First-principles data

Task: estimate the r²SCAN result for PtSc$_7$Cl$_{12}$ in R$\bar{3}$.
Answer: μ_0M_s 0.024 T

Task: estimate the r²SCAN result for Ti3PdPt2Zn2Al in Amm2.
Answer: μ_0M_s 0.042 T and spin polarization at E$_F$ 11 %

Task: estimate the r²SCAN+rVV10 result for Cs$_4$UNp$_3$Se$_8$ in R$\bar{3}$m.
Answer: μ_0M_s 0.32 T and spin polarization at E$_F$ 100 %

Task: estimate the r²SCAN+rVV10 result for C$_{16}$H$_{12}$Cl$_4$CuN$_2$O$_5$ in P$\bar{1}$.
Answer: μ_0M_s 0.026 T